Simulation summary

SevenNet-l3i5 (machine-learned potential) run on HfLa2MgO6 (R-3) finished: volume = 13.3 Å³ per atom
PET-MAD-S 1.6 (machine-learned potential) run on Be3ZnTeS3 (R3m) finished: volume = 17.5 Å³ per atom
r2SCAN meta-GGA run on hexagonal delafossite CuYO2 finished: volume = 15.3 Å³ per atom
PET-OMat-S (machine-learned potential) run on Ni3AuSn2Bi (P1) finished: volume = 18.4 Å³ per atom
EAM (force field) run on Pt5W (R32) finished: volume = 15.7 Å³ per atom
GGA-PBEsol run on Cu3Ti3S8 (R-3m) finished: volume = 17.1 Å³ per atom
r2SCAN+D3(BJ) run on SnLiRbCl6 (P312) finished: volume = 29.2 Å³ per atom
r2SCAN meta-GGA run on CdPb3Te4 (Cmmm) finished: volume = 33.2 Å³ per atom